First-principles data

We ran r²SCAN on orthorhombic SnGeSiC in Pmn21 and found that its lattice parameter along the a axis is 3.110 Å, its unit-cell edge length b is 8.652 Å, its cell parameter along the c axis is 5.032 Å, its density ρ is 5.678 g/cm³, its average nearest-neighbour interatomic distance is 2.144 Å and its ⟨dNN⟩ for Ge is 2.477 Å.

When hexagonal Ti5Si3C in P63/mcm is calculated with PBEsol, the lattice parameter along the a axis is 7.407 Å and the cell parameter along the c axis is 5.104 Å.